Computed values

LiFe2Al (space group I4/mmm, No. 139) by r2SCAN meta-GGA → formation energy 0.02 eV per atom
Y2ThNi2 (space group C2/m, No. 12), hydrogen interstitial by r2SCAN meta-GGA → binding energy of one added H atom 0.83 eV, volume that one added H atom takes up 4.5 Å³, change of the cell's net moment with one H atom added 0.73 μB
NiCuZn2Sb (space group P3m1, No. 156) by r2SCAN+rVV10 → shear modulus 44 GPa, Young's modulus 116 GPa
SrBe2N2 (space group I4/mcm, No. 140) by HSE06 hybrid DFT → calculated least direct gap 3.18 eV